DFT (r2SCAN) run on interstitial Ni in amorphous La2O3, charge state +1, averaged over the lowest-energy site in each cell (remark: a learned potential made the glass) finished: q_Bader(Ni) = 0.56 e, net spin moment = 1 Bohr magnetons